Calculated properties

transition-state theory on r²SCAN+rVV10 run on amorphous Si3N4 with surface densities of 4.3 NH2 and 4.3 NH per nm², reaction NH2* + aniline → NHPh* + NH3, 1.16 nm² cell, gas at 10 Pa (remark: this method missed its lab check on sticking probabilities; its edge-sharing tetrahedra may be unusually reactive; one patch of a glass that a learned potential made; the slab has a lower form; with estimated vibrations) finished: log10(k_−1/s⁻¹) for the reverse step at 250 °C = -4.1, base-10 logarithm of the reactive sticking coefficient, 250 °C = -15.4
transition-state theory on r²SCAN+rVV10 run on amorphous SiO2 surface bearing 4.1 OH groups per nm², reaction O-H* + Ru(acac)3 → O-Ru(acac)2* + Hacac (Ru(acac)3 = tris(acetylacetonato)ruthenium) at a full inhibitor layer of bis(dimethylamino)dimethylsilane (bound by SiMe2(NMe2)2 + H* → SiC4H12N* + C2H7N; 2.1 per nm²), 1.45 nm² cell, gas at 10 Pa (remark: not checked against measurements; one patch of a glass that a learned potential made; the slab has a lower form; with estimated vibrations) finished: log10(k_−1/s⁻¹) for the reverse step at 250 °C = 7.2, base-10 logarithm of the reactive sticking coefficient, 250 °C = -31.4
transition-state theory on ωB97M-V//r²SCAN+rVV10 run on amorphous HfO2 surface bearing 6.7 OH groups per nm², reaction O-[C5H13O2Si]* + Hf(OtBu)4 → O-Hf(OtBu)3* + [C5H13O2Si]OtBu* (Hf(OtBu)4 = tetrakis(tert-butoxo)hafnium) at a full inhibitor layer of trimethoxy(propyl)silane (bound by Si(nPr)(OMe)3 + H* → SiC5H13O2* + CH4O; 2.5 per nm²), 1.19 nm² cell, gas at 10 Pa (remark: not checked against measurements; a higher saddle may lie on the way; an unconfirmed saddle; one patch of a glass that a learned potential made; other bonds change too; with estimated vibrations) finished: log10(k_−1/s⁻¹) for the reverse step at 250 °C = 1.2
transition-state theory on optB88-vdW//r²SCAN+rVV10 run on bare Ru(0001) surface, reaction MoCl5 → MoCl4* + Cl* at a full inhibitor layer of acetylacetone (enol) (bound by Hacac → C5H7O2* + ½ H2; 2.5 per nm²), 1.57 nm² cell, gas at 10 Pa (remark: not checked against measurements; from a constrained structure, not a true saddle; its electronic state is in doubt; the inhibitors move aside, over an unknown barrier; the rate leaves out the wait in a deeper state, so may be far too fast; the top may be a constrained point on the way into the layer; with estimated vibrations) finished: log10(k_−1/s⁻¹) for the reverse step at 400 °C = -8.5, base-10 logarithm of the reactive sticking coefficient, 400 °C = 0.0
transition-state theory on r²SCAN+rVV10 run on (2×1) oxygen-covered Mo(110) surface (½ ML in threefold sites), reaction Hf(NMe2)4 → C8H23HfN4* + H* (by C-H scission, on the surface's metal atoms; Hf(NMe2)4 = tetrakis(dimethylamido)hafnium), 1.12 nm² cell, gas at 10 Pa (remark: this method missed its lab check on sticking probabilities; a lower path may exist; crowded by its periodic images; other bonds change too; with estimated vibrations) finished: log10(k_−1/s⁻¹) for the reverse step at 250 °C = 9.6, base-10 logarithm of the reactive sticking coefficient, 250 °C = 0.0
transition-state theory on r²SCAN+rVV10 run on clean (110) surface of NiAl, reaction [C6H6N]* + MoCl5 → Cl* + [C6H6N]MoCl4 at a full inhibitor layer of aniline (bound by aniline → C6H6N* + ½ H2; 4.3 per nm²), 0.92 nm² cell, gas at 10 Pa (remark: not checked against measurements; a lower path may exist; from a constrained structure, not a true saddle; other bonds change too; the top may be a constrained point on the way into the layer; with estimated vibrations) finished: log10(k_−1/s⁻¹) for the reverse step at 400 °C = -7.1
transition-state theory on rev-vdW-DF2//r²SCAN+rVV10 run on bare TiN(100), reaction MoCl5 → MoCl4* + Cl* at a full inhibitor layer of butanethiol (bound by BuSH → C4H9S* + ½ H2; 5.6 per nm²), 1.78 nm² cell, gas at 10 Pa (remark: not checked against measurements; from a constrained structure, not a true saddle; its electronic state is in doubt; other bonds change too; the inhibitors move aside, over an unknown barrier; the reference layer relaxed to a lower form; the top may be a constrained point on the way into the layer; with estimated vibrations) finished: log10(k_−1/s⁻¹) for the reverse step at 400 °C = -0.7
transition-state theory on r²SCAN+rVV10 run on bare Cu(111) surface, reaction Hf(MeCp)2Me(OMe) → Hf(MeCp)2(OMe)* + Me* (Hf(MeCp)2Me(OMe) = methoxo(methyl)bis(methylcyclopentadienyl)hafnium) at a full inhibitor layer of 3-hexyne (bound by hexyne → C6H9* + ½ H2; 2.7 per nm²), 1.48 nm² cell, gas at 10 Pa (remark: not checked against measurements; a product has no bond to the surface, and might desorb; an unconfirmed saddle; the inhibitors move aside, over an unknown barrier; with estimated vibrations) finished: log10(k_−1/s⁻¹) for the reverse step at 250 °C = -2.1